Calculated properties

* unsupported 3-cation-layer ZrO$_{2}$ (011) slab cleaved from the antipolar Pbca phase, indexed with a = 10.1 Å, b = 5.3 Å, c = 5.1 Å, no adsorbates: r2SCAN on r2SCAN+rVV10 geometries (remark: not checked against measurements; the film left that phase as it relaxed, and what it became depends on the search) excess energy per surface area (mean of both faces, relative to the crystal) 1.437 J/m², energy relative to the bulk monoclinic (P21/c) phase 1141.0 meV per cation, magnitude of the difference between its faces' vacuum levels 0.01 eV